| crystal | system | functional | distance from the Pd atom to its nearest neighbour, N (charge +1) [Å] | displacement of the Pd atom from the lattice site (charge +1) [Å] | distance from the Pd atom to its nearest neighbour, N (charge 0) [Å] | displacement of the Pd atom from the lattice site (charge 0) [Å] | distance from the Pd atom to its nearest neighbour, N (charge -1) [Å] | displacement of the Pd atom from the lattice site (charge -1) [Å] |
|---|---|---|---|---|---|---|---|---|
| β-Si₃N₄ | Si-site Pd (PdSi) | HSE06 | 1.83 | 0.30 | 1.88 | 0.27 | 1.95 | 0.15 |